Calculated properties

Ag3Sn in Pmmn, [010](001) slip, slip between neighbouring atomic layers 1.70 Å apart, cell setting with b < c < a | LDA on r2SCAN geometries (remark: not checked against measurements) | unstable stacking energy, atoms relaxed only perpendicular to the fault plane: 912 mJ/m²
amorphous In-Zn oxide (In:Zn = 1:3), O atom (bonded to 2 In and 1 Zn; to 2 In and 2 Zn without the defect; 2.54 Å from the defect) at an O vacancy holding one H (charge +1; as H on metal; the missing O was bonded to 2 In and 2 Zn; nearest metals Zn at 1.8 Å, Zn at 2.3 Å, In at 2.5 Å, In at 2.6 Å and Zn at 2.8 Å) | r²SCAN (remark: such values missed their lab check; a learned potential made the glass) | C_Q(¹⁷O): 4.69 MHz | quadrupolar asymmetry parameter ηQ: 0.45